1. Mg2Zn3Se2Te3 (Cm), In substituting for Zn (site 1 of 3), 1 in 9: r2SCAN substitution energy 1.3 eV
2. intermetallic MoAl₄ (P1, no. 1), Si at the Al position (site 2 of 7), 1 in every 24 substituted: r2SCAN+SOC (remark: doubtful: it includes the strain energy of another functional's geometry) substitution energy 0.1 eV
3. strontium calcium platinum silicide (Sr₂CaPt₇Si₂) (C2/m, no. 12), K at the Sr position, 1 in every 6 substituted: r2SCAN substitution energy 1.7 eV
4. ordered Cd₀.₅Hg₀.₂₅Zn₀.₂₅S (P4̄m2, no. 115), Te at the S position (next to 2 Cd and 2 Hg), 1 in every 16 substituted: HSE06 (remark: doubtful: it includes the strain energy of another functional's geometry) substitution energy 0.5 eV